{"formula": "pristine (111) face of Cu₂O", "case": "ordered monolayer of the thiol C8H18S (R-SH → RS* + H*, R = octyl, H* on a surface anion), areal density 3.23 nm⁻², 1-molecule supercell", "xc": "rev-vdW-DF2", "remark": "this kind of calculation missed its lab check; such tilts were far too large; a non-stoichiometric surface may be more stable; includes a rearrangement of the surface", "polar angle of the tail axis measured from the substrate normal [degrees]": 50}
{"formula": "bare TiN(100)", "case": "ordered monolayer of the amine C8H19N (R-NH2 → RNH2*, R = octyl), 3.74 molecules per nm², 1 per cell", "xc": "rev-vdW-DF2", "remark": "this kind of calculation missed its lab check; such tilts were far too large", "polar angle of the tail axis measured from the substrate normal [degrees]": 54}
{"formula": "(0001) face of beta-Si₃N₄ covered with 6.0 OH and 6.0 NH per nm²", "case": "ordered monolayer of the aminosilane C8H21NSi (O-H* + R-SiMe2(NMe2) → O-SiMe2R* + HNMe2, R = butyl), areal density 2 nm⁻², 1-molecule supercell", "xc": "rev-vdW-DF2", "remark": "this kind of calculation missed its lab check; such tilts were far too large", "polar angle of the tail axis measured from the substrate normal [degrees]": 43}
{"formula": "clean Cu(100) single-crystal surface", "case": "ordered monolayer of the carboxylic acid C11H5F17O2 (R-COOH → RCOO* + ½ H2, R = 1H,1H,2H,2H-perfluorodecyl), areal density 3.16 nm⁻², 1-molecule supercell", "xc": "rev-vdW-DF2", "remark": "this kind of calculation missed its lab check; such tilts were far too large", "polar angle of the tail axis measured from the substrate normal [degrees]": 31}